Calculated properties

RuFe3Cs4O8 (space group P-4) by r2SCAN -> formation energy -1.57 eV per atom
OsCrSr2O6 (space group R32) by r2SCAN+U -> formation energy -2.45 eV per atom
IrCoLu2O6 (space group P21/c) by r2SCAN+U -> formation energy -2.49 eV per atom
CrO2 (space group Pbcn) by r2SCAN+U -> formation energy -2.04 eV per atom; vs experiment: CrO2 (P42/mnm): formation enthalpy = -598 kJ/mol (298 K)
Mn2GeO6 (space group P42/mnm) by r2SCAN -> formation energy -1.94 eV per atom
PbPt7PdIr (space group I4/mmm) by r2SCAN -> formation energy -0.05 eV per atom
Bi2GaCa3Ba3 (space group P-62m) by r2SCAN -> formation energy -0.82 eV per atom
NH4PBr4 (space group P-1) by r2SCAN+D4 -> formation energy -0.49 eV per atom
Al2Os (space group P6422) by PBE -> formation energy -0.53 eV per atom
NbIBr3 (space group P-1) by r2SCAN -> formation energy -0.93 eV per atom
P2OSF4 (space group P21/m) by r2SCAN+D4 -> formation energy -2.08 eV per atom
Ga2Pd7 (space group P-1) by PBE -> formation energy -0.42 eV per atom
AlIrMg (space group Fdd2) by r2SCAN -> formation energy -0.58 eV per atom
V2F7 (space group P2/c) by r2SCAN+D4 -> formation energy -3.19 eV per atom
ZnBaSiS4 (space group Ama2) by r2SCAN+rVV10 -> formation energy -1.40 eV per atom
CoCrP (space group Pnma) by PBE -> formation energy -0.59 eV per atom